Q: What does RPBE on rescaled r²SCAN geometries give for cleavage along the (001) plane of NbP [I4_1md] (NbAs structure, interlayer spacing of 1.91 Å at the cleavage plane before separation, one face Nb-terminated and the other P-terminated) (remark: not checked against measurements)?
A: The ideal work of separation W_sep to create two unrelaxed surfaces is 4.23 J/m² and the critical stress σ_c for rigid cleavage, estimated at the r²SCAN peak-stress opening is 30.0 GPa.